DFT results

With DFT (r2SCAN), we obtain for an O atom (neighbours Ga at 1.86 Å (which has 3 O), Zn at 1.93 Å (4 O), In at 2.15 Å (5 O); 2.1 Å from the defect) at an O vacancy (charge 0; the missing O was bonded to 3 Ga; nearest metals Ga at 1.7 Å, Ga at 1.9 Å, Ga at 2.4 Å, Ga at 2.8 Å and Zn at 3.3 Å) in amorphous InGaZnO4 (cooled at 3 K/ps) (remark: such values missed their lab check; a learned potential made the glass) a ¹⁷O quadrupole coupling constant (C_Q) of 5.04 MHz and an electric field gradient asymmetry parameter of 0.28.